Computed values

LAK on r2SCAN geometries gives a Zn atom (bonded to 4 O; 3.40 Å from the defect) at an O vacancy holding one H (charge +1; as H on metal; the missing O was bonded to 2 In and 1 Ga; nearest metals Ga at 1.8 Å, In at 2.3 Å, In at 2.4 Å, Ga at 3.3 Å and Zn at 3.4 Å) in low-density a-InGaZnO₄ model with ρ = 4.75 g·cm⁻³ (remark: such values missed their lab check; a learned potential made the glass) a ⁶⁷Zn quadrupolar coupling constant C_Q of 44.3 MHz. r²SCAN predicts that a Zn atom (bonded to 4 O; 3.24 Å from the defect) at an O vacancy holding one H (charge +1; as H on metal; the missing O was bonded to 1 In, 1 Ga and 1 Zn; nearest metals Ga at 1.8 Å, In at 2.0 Å, Zn at 2.8 Å, In at 3.4 Å and Zn at 3.7 Å) in In-Ga-Zn oxide (amorphous, 5:1:6 metal atomic ratio) (remark: such values missed their lab check; a learned potential made the glass) has a ⁶⁷Zn quadrupolar coupling constant C_Q of -17.2 MHz and a quadrupole asymmetry parameter η of 0.65. HSE06 on r2SCAN geometries gives a Zn atom (bonded to 4 O; 3.88 Å from the defect) at an O vacancy holding one H (charge -1; as H on metal; the missing O was bonded to 4 Zn; nearest metals Zn at 1.3 Å, Zn at 1.7 Å, Zn at 1.7 Å, Zn at 2.8 Å and In at 3.3 Å) in a-InZnO (In:Zn = 1:3) (remark: such values missed their lab check; a learned potential made the glass; it may ionize in a larger cell; metals trap two of the electrons, and in HSE06 such forms are almost never as stable as charge +1; includes a lasting rearrangement of the glass) a ⁶⁷Zn quadrupolar coupling constant C_Q of 19.4 MHz. LAK on r2SCAN geometries gives a Zn atom (bonded to 4 O; 3.62 Å from the defect) at interstitial H (charge -1; as H on metal; nearest metals Zn at 1.7 Å, In at 1.9 Å, Zn at 2.8 Å, Zn at 2.9 Å and Zn at 3.2 Å) in In-Ga-Zn oxide (amorphous, 1:3:6 metal atomic ratio) (remark: such values missed their lab check; a learned potential made the glass; usually not the lowest form at this charge) a ⁶⁷Zn quadrupolar coupling constant C_Q of -25.5 MHz.